Calculated properties

RbAgAu2Se2 (C2/m)
functional: PBEsol
transverse speed of sound in a polycrystal: 1.035 km/s
elastic Debye temperature: 112.3 K

MoRuIrO6 (P3m1)
functional: PBEsol
transverse speed of sound in a polycrystal: 3.223 km/s
elastic Debye temperature: 509.2 K